Simulation summary

When the (101) surface of La2Zr2O5Te2 (I4/mmm) (8.1 Å film) is calculated with N12, the CBM depth below vacuum is 2.1 eV.
When Pd$_{5}$AuIn$_{4}$ (P4/mmm) is calculated with PBEsol, the density of electronic states g(E) within roughly 0.4 eV on either side of the Fermi level is 0.338 states/eV per atom.
We ran PBEsol on the neutral C interstitial in BaCo$_{2}$B$_{2}$ (I4/mmm) (25 atoms per supercell, pure elements as reference) and found that its ΔE$_{f}$ is 0.8 eV.
We ran HSEsol on a (100) surface slab of Ti$_{2}$Pt$_{2}$In (~7 Å thick, indexed on the ordered crystal's axes) and found that its vacuum work function is 4.2 eV.